DFT results

| crystal | space group | functional | average volume per atom [Å³/atom] |
|---|---|---|---|
| K<sub>3</sub>SbTe<sub>4</sub> | R3c | PBE | 41 |